formula, space group, case, theory, remark, net spin moment of the cell [μB], largest spin moment on one atom [μB]
thortveitite-type Sc2Si2O7, -, "Li_Si, 1 out of 6", PBEsol+U, -, 3, 0.595
cubic V2ZrO7, #205, "W_V, 1 out of 8", r²SCAN, doubtful, 0.454, 0.268
SrReO3 (strontium rhenium oxide), #12, "vanadium on the Re site, 1 out of 6", GGA-PBEsol, -, 2, 0.437
Mg3Y2Si3N8, Pm, "neutral N vacancy (site 1 of 6), 32-atom cell", MS-B86bl, -, 1, 0.092
HP-clinoenstatite MgSiO3, -, "In_Mg (site 1 of 2), 1 out of 12", LDA, doubtful, 0.035, 0.010
In2Al3P3As2, Cm, "Sn substituting for P (next to 4 Al), 11.1% Sn", r²SCAN+D3(BJ)-ATM, -, 1, 0.172
CaSiO3-walstromite, -, "Zr_Ca (site 2 of 3), 1 out of 6", GGA-PBEsol, "doubtful: the moment doesn't fit the electron count, so bands are partly filled on this k-mesh", 1.888, 1.111
wurtzite-derived Mg2PN3, -, "Sb_Mg, 25% Sb doping", vdW-DF2, -, 0.903, 0.258